r2SCAN meta-GGA run on Ag3NbSeTe3 (R3m, no. 160) finished: volume = 32 Å³/atom